Crystal, Space group, Case, Functional, Remark, Result
cadmium antimonide (CdSb), Pbca, "(0 0 1) facet, 12.7 Å slab", LDA, -, average distance from each atom to its closest neighbor 2.753 Å; vertical distance between the film's topmost and bottommost nuclei 10.62 Å; shortest nearest-neighbor distance 2.723 Å
L12 Fe3Pt (1 1 1), -, 6.4 Å slab, PBEsol, -, average distance from each atom to its closest neighbor 2.590 Å; vertical distance between the film's topmost and bottommost nuclei 4.296 Å; shortest nearest-neighbor distance 2.575 Å
S4SnTi, P2/m, "atomically thin sheet, 2-layer slab", PBE+D3(BJ), -, average distance from each atom to its closest neighbor 2.464 Å; separation of the outermost nuclei along the surface normal 8.588 Å; mean interlayer distance 5.663 Å
MnFe3, C2/m, "(010) surface, 7.2 Å film", LDA, doubtful, average distance from each atom to its closest neighbor 2.257 Å; vertical distance between the film's topmost and bottommost nuclei 5.743 Å; shortest nearest-neighbor distance 2.197 Å